When the reaction O-Si(nPr)Cl2* + H2O → O-Si(nPr)Cl(OH)* + HCl (co-reactant's ligand exchange; following O-H* + Si(nPr)Cl3 → O-Si(nPr)Cl2* + HCl; the grafted Si is bonded to one O of the surface) on hydroxylated (101) surface of α-cristobalite SiO$_{2}$, 4.9 OH nm⁻², all single silanols (lateral cell area of 1.63 nm²) is calculated with r2SCAN+rVV10 (remark: not checked against measurements), the energy of adsorption before reaction, with negative values for bound states is -0.61 eV, the reaction energy after desorption of the gaseous product, relative to the separated reactants is -0.31 eV, the overall reaction energy at the best site found, separated reactants to separated products is -0.37 eV, the product-complex energy relative to the separated reactants (products adsorbed, not yet desorbed) is -0.81 eV and the desorption energy of the gaseous product is 0.50 eV.
We ran r2SCAN+rVV10 on the reaction Si2H6(g) → SiH3* + SiH3* (dissociative adsorption; SiH3 goes to the Si adatom and SiH3 to the Si rest atom) at an adatom and the nearest rest atom (bare Si and bare Si) on bare Si(111)-(2×2) surface with adatoms (lateral cell area of 1.54 nm²) (remark: not checked against measurements) and found that its energy of adsorption before reaction, with negative values for bound states is -0.36 eV and its overall reaction energy, from the separated reactants to the product is -2.16 eV.